Computed values

| formula | space group | case | functional | remark | ionization potential [eV] |
|---|---|---|---|---|---|
| BeZnTe₂ | I-42d, No. 122 | (110) surface, 8.3 Å thick film | TM | - | 5.35 |
| CdZn₃Te₄ | R3m, No. 160 | (11-20) surface, 4.4 Å thick film | HSE06 hybrid DFT | - | 5.93 |
| delafossite ScCuO₂ | R-3m, No. 166 | (11-20) surface, 8.0 Å thick film | vdW-DF3-opt2 | - | 4.60 |
| ZrTeS4 | - | Se substituting for S (next to 2 Te and 1 Zr) in a sheet, 1 in 48 | r²SCAN+D3(BJ)-ATM | doubtful: the cells may differ in a second way, such as a distortion that only some of them made, so their differences needn't come from the stated change | 6.28 |
| CoSb2O3Br2 | P-1 | sheet, 2 layers | vdW-DF2 | not the ground state | 5.82 |
| Sc₂InN₃ | P4/nmm, No. 129 | (100) surface, 8.0 Å thick film | HSE06 hybrid DFT | - | 3.81 |
| Y₂CN₂O₂ | P-3m1, No. 164 | (11-20) surface, 3.7 Å thick film | MVS | - | 5.52 |
| RbBa₂TaO₅ | Immm, No. 71 | (010) surface, 12.9 Å thick film | DFT (PBEsol) | - | 4.72 |
| HfSe₂ | - | isolated sheet | vdW-DF3-opt1 | - | 5.79 |
| Fr₂ScAgCl₆ | Fm-3m, No. 225 | (110) surface, 11.0 Å thick film | DFT (PBEsol) | - | 6.53 |
| AgAuCl₄ | - | neutral missing Cl atom (VCl) (1-fold site) in a sheet, simulation box of 36 atoms | r2SCAN meta-GGA | - | 6.94 |
| In₃Al₂P₄Sb | R3m, No. 160 | (11-20) surface, 8.3 Å thick film | mBEEF | - | 5.54 |
| MnTe₂S₆ | C2/m, No. 12 | isolated sheet, 2-layer | BEEF-vdW | - | 5.87 |
| KHSeO₃ | P-1, No. 2 | (110) surface, 10.0 Å thick film | r2SCAN meta-GGA | - | 6.72 |
| CdBr₂ | - | Zn dopant on a Cd site (ZnCd) in a sheet, 1 out of 12 | r2SCAN meta-GGA | - | 7.61 |
| KYbS₂ | - | (11-20) thin film, ca. 8 Å thick | DFT (PBEsol) | 4f levels left out | 4.58 |